Calculated properties

When the reaction B-O + H2O → B-OH + H-O of one molecule with one B-O bond in Si30B8O72 model of borosilicate glass with four B for every 15 Si (at a single typical bond 1.36 Å long, where the attacked boron has 3 B–O bonds and the leaving oxygen has 1 O–B and 1 O–Si bonds 125° apart) is calculated with r2SCAN on r2SCAN+rVV10 geometries (remark: not checked against measurements; the glass is a bond-switching model), the energy of the molecule beside the bond before it reacts (relative to the free gas and the empty glass) is -0.27 eV.

We ran r2SCAN+rVV10 on the reaction B-O + H2O → B-OH + H-O of one molecule with one B-O bond in borophosphosilicate glass with three B and two P to 14 Si (modelled as Si28B6P4O75) (at one 1.38 Å bond picked as typical, with the attacked B bonded to 3 O, and the leaving O to 1 B and 1 P at an angle of 142° to the bond) (remark: not checked against measurements; the glass is a bond-switching model) and found that its energy of the molecule beside the bond before it reacts (relative to the free gas and the empty glass) is -0.52 eV.

When the reaction Si-CH3 + H2 → Si-H + CH4 of one molecule with one Si-CH3 bond in porous organosilicate glass (SiCOH) with two methyl groups to three Si (modelled as Si27C18O45H54) (at one 1.84 Å bond picked for a low transition state, with the attacked Si bonded to 3 O and 1 C, and the leaving C to 3 H and 1 Si at angles of 110°, 111° and 111° to the bond) is calculated with r2SCAN on r2SCAN+rVV10 geometries (remark: not checked against measurements; the glass is a bond-switching model), the energy of the molecule beside the bond before it reacts (relative to the free gas and the empty glass) is -0.01 eV.

We ran rev-vdW-DF2 on r2SCAN+rVV10 geometries on the reaction Al-O + HBr → Al-Br + H-O of one molecule with one Al-O bond in glassy Al2O3 (representative scissile bond of 1.74 Å, attacked Al center 4-fold coordinated by O, departing O 3-fold by Al, angled 114° and 116° from that bond) (remark: not checked against measurements; a learned potential made the glass; other bonds change too; the search is unsure in glasses with a metal) and found that its energy of the molecule beside the bond before it reacts (relative to the free gas and the empty glass) is 1.73 eV.

We ran PBE0-D3(BJ) on r2SCAN+rVV10 geometries on the reaction Si-Si + H2O → Si-OH + H-Si of one molecule with one Si-Si bond in hydrogenated silicon-rich silicon nitride (SRN, a-SiN:H, H atomic fraction 13%) represented by Si52N56H16 (at one 2.26 Å bond selected for low transition-state energy, attacked Si coordinated by 3 N and 1 Si, leaving Si by 3 N and 1 Si, its other bonds at 96°, 109° and 122° to the breaking bond) (remark: not checked against measurements; the glass is a bond-switching model) and found that its energy of the molecule beside the bond before it reacts (relative to the free gas and the empty glass) is -0.56 eV.

We ran r2SCAN on r2SCAN+rVV10 geometries on the reaction Si-CH3 + H2O → Si-OH + CH4 of one molecule with one Si-CH3 bond in low-k organosilicate glass (SiCOH) with a 1:1 CH3:Si ratio (Si22C22O33H66 supercell) (single typical site: bond length 1.84 Å, Si under attack with 3 O and 1 C neighbors, departing C with 3 H and 1 Si neighbors and angles to the bond of 109°, 111° and 113°) (remark: not checked against measurements; the glass is a bond-switching model) and found that its energy of the molecule beside the bond before it reacts (relative to the free gas and the empty glass) is 0.05 eV.

When the reaction Si-H + NH3 → Si-NH2 + H2 of one molecule with one Si-H bond in hydrogenated amorphous SiC with 42 atomic percent hydrogen (simulated as Si40C44H60) (at one 1.5 Å Si–H bond selected for a low product energy, attacked Si coordinated by 1 H and 3 C, leaving H by 1 Si) is calculated with r2SCAN+rVV10 (remark: not checked against measurements; the glass is a bond-switching model; other bonds change too), the energy of the molecule beside the bond before it reacts (relative to the free gas and the empty glass) is 0.57 eV.

We ran r2SCAN+rVV10 on the reaction Si-C + H2O → Si-OH + H-C of one molecule with one Si-C bond in hydrogenated amorphous silicon carbonitride (SiCN:H) with 39% H (modelled as Si36N22C28H54) (at one 1.89 Å bond picked as typical, with the attacked Si bonded to 3 N and 1 C, and the leaving C to 2 H and 2 Si at angles of 107°, 110° and 115° to the bond) (remark: not checked against measurements; the glass is a bond-switching model) and found that its energy of the molecule beside the bond before it reacts (relative to the free gas and the empty glass) is -0.45 eV.

We ran rev-vdW-DF2 on r2SCAN+rVV10 geometries on the reaction Si-Si + H2O → Si-OH + H-Si of one molecule with one Si-Si bond in glassy SiO_x at x = 1.75 (Si40O70 structural model) (at one 2.29 Å bond picked for a low transition state and as typical, with the attacked Si bonded to 3 O and 1 Si, and the leaving Si to 3 O and 1 Si at angles of 100°, 109° and 120° to the bond) (remark: not checked against measurements; the glass is a bond-switching model) and found that its energy of the molecule beside the bond before it reacts (relative to the free gas and the empty glass) is 0.36 eV.

When the reaction Hf-O + HCl → Hf-Cl + H-O of one molecule with one Hf-O bond in amorphous HfSiO4 (at one 1.99 Å bond picked for a low transition state, with the attacked Hf bonded to 5 O, and the leaving O to 1 Si and 1 Hf at an angle of 109° to the bond) is calculated with r2SCAN+rVV10 (remark: not checked against measurements; a learned potential made the glass; the search is unsure in glasses with a metal), the energy of the molecule beside the bond before it reacts (relative to the free gas and the empty glass) is -0.53 eV.

We ran r2SCAN on r2SCAN+rVV10 geometries on the reaction La-O + H2O → La-OH + H-O of one molecule with one La-O bond in glassy La2Si2O7 (reaction at one typical 2.51 Å bond, where the attacked La has 7 O ligands and the departing O binds 1 Si and 2 La at 97° and 136° to that bond) (remark: not checked against measurements; a learned potential made the glass; other bonds change too; the search is unsure in glasses with a metal) and found that its energy of the molecule beside the bond before it reacts (relative to the free gas and the empty glass) is -0.06 eV.

When the reaction Si-O + H2 → Si-H + H-O of one molecule with one Si-O bond in amorphous organosilica (SiCOH) with a quarter of its siloxane linkages replaced by Si-CH2-Si (represented by Si32C16O48H32) (one bond chosen as representative, 1.63 Å long, coordination 4 O at the attacked Si and 2 Si at the leaving O, angle at that O 128°) is calculated with r2SCAN+rVV10 (remark: not checked against measurements; the glass is a bond-switching model), the energy of the molecule beside the bond before it reacts (relative to the free gas and the empty glass) is -0.09 eV.